Simulation summary

When GaAl$_{2}$As$_{3}$ (P3m1, no. 156) is calculated with r2SCAN meta-GGA, the formation energy per atom is -0.57 eV atom⁻¹. When HfWGeSi3 (P4mm) is calculated with BEEF-vdW, the formation energy per atom is -0.22 eV atom⁻¹. We ran r2SCAN+SOC on V$_{3}$PtGeSi$_{3}$ (P4mm, no. 99) (remark: doubtful: it includes the strain energy of another functional's geometry) and found that its formation energy per atom is -0.13 eV atom⁻¹. When LuWF$_{6}$ (Fm$\bar{3}$m, no. 225) is calculated with r2SCAN+SOC, the formation energy per atom is -3.03 eV atom⁻¹. We ran HSE06 hybrid DFT on Sb4O7 (P-1) and found that its formation energy per atom is -1.27 eV atom⁻¹. We ran r2SCAN meta-GGA on NbTi$_{3}$C$_{2}$N$_{2}$ (I4/mmm, no. 139) and found that its formation energy per atom is -1.41 eV atom⁻¹. We ran HSE06 hybrid DFT on Mg2NiO3 (Immm) and found that its formation energy per atom is -2.37 eV atom⁻¹. When NbSiC$_{2}$ (R3m, no. 160) is calculated with r2SCAN-L (remark: doubtful: it includes the strain energy of another functional's geometry), the formation energy per atom is 0.05 eV atom⁻¹. We ran SevenNet-l3i5 (machine-learned potential) on Ba$_{2}$S$_{3}$ (Cmc2$_{1}$, no. 36) and found that its formation energy per atom is -1.63 eV atom⁻¹. When Ag$_{2}$B (Pnnm, no. 58) is calculated with r2SCAN meta-GGA, the formation energy per atom is 0.82 eV atom⁻¹. When ScZrP$_{2}$ (R$\bar{3}$m, no. 166) is calculated with MACE-MPA-0 (machine-learned potential), the formation energy per atom is -1.46 eV atom⁻¹. We ran GAM on TiIr (Cmmm, no. 65) and found that its formation energy per atom is -0.72 eV atom⁻¹.